Calculated properties

Q: What does r2SCAN+rVV10 on rescaled r2SCAN geometries give for one S atom captured by the Ir monovacancy in iridium monosilicide [Pnma] (remark: not checked against measurements)?
A: The log10 of the vacancy concentration per host atom required to trap 50% of the S at 100 °C is -33.0, the log10 of the vacancy concentration per host atom required to trap 50% of the S at 400 °C is -18.6 and the log10 of the vacancy concentration per host atom required to trap 50% of the S at 800 °C is -12.0.

Task: estimate the RPBE on rescaled r2SCAN geometries result for one S atom captured by the C monovacancy in tantalum(IV) carbide [Fm-3m] (remark: not checked against measurements; the small cell strains the interstitial, raising its energy).
Answer: log10 of the vacancy concentration per host atom required to trap 50% of the S at 100 °C -73.8, log10 of the vacancy concentration per host atom required to trap 50% of the S at 400 °C -40.5 and log10 of the vacancy concentration per host atom required to trap 50% of the S at 800 °C -25.1